DFT results

Formula, Symmetry, Theory, Density of states within about 0.2 eV of the Fermi level [states/eV per atom], Mean Fermi velocity [10⁵ m/s]
TiMo3, Immm, HSE06, 0.480, 5.922